Calculations on a Zn atom (bonded to 4 O; 2.47 Å from the defect) at interstitial H (charge -1; as a hydroxyl; nearest metals Zn at 2.5 Å, In at 2.8 Å, Ga at 2.9 Å, In at 2.9 Å and Ga at 3.5 Å) in amorphous InGaZnO4 of low density (4.75 g/cm³) with r²SCAN (remark: such values missed their lab check; a learned potential made the glass; it may ionize in a larger cell; metals trap two of the electrons, and in HSE06 such forms are almost never as stable as charge +1; includes a lasting rearrangement of the glass) yield a nuclear quadrupole coupling constant C_Q of ⁶⁷Zn of -12.6 MHz and an asymmetry parameter η of the electric field gradient tensor of 0.53.